At the dielectric-dependent r2SCAN hybrid on r2SCAN geometries level, Ni substituting for Si at the C-core basal-plane 30° Shockley partial in hexagonal SiC in P63mc (4H polytype, Burgers vector 1/3⟨1-100⟩, line along ⟨11-20⟩, glide plane (0001), core structure: glide set, with its core atoms paired along the line, one defect per 12.3 Å of line) (remark: the same calculation in r2SCAN missed its lab check in Si) shows a defect–dislocation interaction energy at defect charge q = -1, with attraction counted as positive of 1.18 eV. At the r²SCAN level, Te_As at the As core of the 30° Shockley partial dislocation in cubic GaAs in F-43m (Burgers vector 1/6⟨112⟩, line along ⟨110⟩, glide plane (111), core structure: glide set, with its core atoms paired along the line, one defect per 16.0 Å of line) (remark: this method missed its lab check in Si; the core shifts or is rebuilt, so it depends on the defects' spacing; includes the potential of a charged line, which depends on the cell) shows an Eb to the dislocation (Eb > 0 attractive), EF − E_VBM = 0.1 eV of 0.05 eV and an Eb to the dislocation (Eb > 0 attractive), EF − E_VBM = 0.65 eV of 0.84 eV. According to r2SCAN on PBEsol geometries, Mg on Cu's site at the 1/2⟨110⟩ 60° dislocation in Cu in Fm-3m (Burgers vector 1/2⟨110⟩, line along ⟨110⟩, glide plane (111), one defect per 7.6 Å of line) (remark: this method missed its lab check) has a defect–dislocation binding energy, positive for attraction of 0.31 eV. According to r²SCAN, Ta interstitial at the interstitial-type Frank partial dislocation in cubic Si in Fd-3m (Burgers vector 1/3⟨111⟩, line along ⟨110⟩, fault plane (111), core structure: 5/7 ring, with every atom fourfold, one defect per 15.4 Å of line) (remark: this method missed its lab check) has an Eb to the dislocation (Eb > 0 attractive), EF − E_VBM = 0.16 eV of 1.44 eV and an Eb to the dislocation (Eb > 0 attractive), EF − E_VBM = 0.42 eV of 1.46 eV. At the r²SCAN level, Ga-site Sn at an a+c mixed threading dislocation (TMD) in hexagonal GaN in P63mc (slip vector 1/3⟨11-23⟩, slip plane (1-100), line sense [0001], minimum-energy core found, single defect in a cell 10.4 Å long along the line) (remark: this method missed its lab check in Si; may not be converged with the cell's size) shows a defect–dislocation interaction energy at defect charge q = +1, with attraction counted as positive of 0.93 eV. At the RPBE on PBEsol geometries level, In on Rh's site at the 1/2⟨110⟩ edge dislocation in Rh in Fm-3m (Burgers vector 1/2⟨110⟩, line along ⟨112⟩, glide plane (111), one defect per 9.3 Å of line) (remark: the same calculation in r2SCAN missed its lab check in other metals) shows a defect–dislocation binding energy, positive for attraction of 0.65 eV. According to GGA-PBEsol, Bi solute substituting for W at the screw dislocation with Burgers vector 1/2⟨111⟩ in cubic W in Im-3m (b = 1/2⟨111⟩, line direction ⟨111⟩, defect spacing of 8.2 Å along the line) (remark: the same calculation in r2SCAN missed its lab check) has a defect–dislocation binding energy, positive for attraction of 1.12 eV. At the GGA-PBEsol level, 1/2⟨110⟩ edge dislocation with an O interstitial in cubic Ir in Fm-3m (Burgers vector b = 1/2⟨110⟩, ξ = ⟨112⟩, glide on (111), linear defect density of 1 per 9.4 Å) (remark: the same calculation in r2SCAN missed its lab check in other metals) shows a defect–dislocation binding energy, positive for attraction of 2.13 eV. At the RPBE level, hydrogen interstitial at an ⟨a⟩ edge dislocation with {10-10} glide plane in hexagonal Co in P63/mmc (b = 1/3⟨11-20⟩, line direction [0001], slip plane (1-100), one defect per 8.2 Å of dislocation line) (remark: the same calculation in r2SCAN missed its lab check in other metals) shows a defect–dislocation binding energy, positive for attraction of 0.11 eV. According to GGA-PBEsol, Pd solute substituting for Mo at the screw dislocation with Burgers vector 1/2⟨111⟩ in cubic Mo in Im-3m (b = 1/2⟨111⟩, line direction ⟨111⟩, defect spacing of 8.1 Å along the line) (remark: the same calculation in r2SCAN missed its lab check in other metals) has a defect–dislocation binding energy, positive for attraction of 0.99 eV. According to r²SCAN, substitutional Cu on the Ge site at the 90° Shockley partial dislocation in cubic Ge in Fd-3m (Burgers vector 1/6⟨112⟩, line along ⟨110⟩, glide plane (111), core structure: glide set, with the double-period reconstruction, one defect per 16.1 Å of line) (remark: this method missed its lab check in Si) has a defect–dislocation interaction energy at EF = Eg/2 above the VBM, attraction counted as positive, charge -1 at the core and -2 in bulk of 1.12 eV and a defect–dislocation interaction energy at defect charge q = -1, with attraction counted as positive of 1.04 eV. According to r2SCAN on PBEsol geometries, Ru-site Sc at an ⟨a⟩ edge dislocation of the prismatic slip system in hexagonal Ru in P63/mmc (b = 1/3⟨11-20⟩, line direction [0001], slip plane (1-100), one defect per 8.5 Å of dislocation line) (remark: this method missed its lab check in other metals) has a defect–dislocation binding energy, positive for attraction of 2.35 eV.